Computed values

crystal; space group; case; method; remark; substitutional energy [eV]
tetragonal calcium manganese iron silicide (CaMnFeSi₂); I4̄m2; Cr-on-Fe substitution (CrFe), 1/5 substitution; r2SCAN; -; 0.31
CdZn6S7; R3m; I substituting for S (site 4 of 7), 1 in 21; r²SCAN+D3(BJ)-ATM+SOC; doubtful: it includes the strain energy of another functional's geometry; 2.96
AuSnInSe3; Cmcm; Pb substituting for Sn, 1 in 6; MACE-MPA-0 (machine-learned potential); -; -0.18
orthorhombic Au-Ag-Sn compound Au₂Ag₇Sn₃; Amm2; Al-on-Sn substitution (AlSn) (next to 6 Ag and 6 Sn), 1/9 substitution; PET-OMat-S (machine-learned potential); -; -0.24